Computed values

When Ta11W3Pt2Se2 (P4mm) (compare: mixture) is calculated with PBE, the equilibrium volume V0 (GGA-PBE) is 18.27 Å^3/atom and the formation energy (DFT-PBE) is -0.319 eV per atom.
We ran PBE on B7PRu8 (Amm2) (compare: mixture) and found that its equilibrium volume V0 (GGA-PBE) is 10.61 Å^3/atom and its formation energy (DFT-PBE) is -0.328 eV per atom.
We ran PBE on LuSe2Tl (R-3m) (compare: mixture) and found that its equilibrium volume V0 (GGA-PBE) is 28.55 Å^3/atom and its formation energy (DFT-PBE) is -1.331 eV per atom.
We ran PBE on Pt3Sb2Ti3Zn (P3m1) (compare: mixture) and found that its equilibrium volume V0 (GGA-PBE) is 19.59 Å^3/atom and its formation energy (DFT-PBE) is -0.697 eV per atom.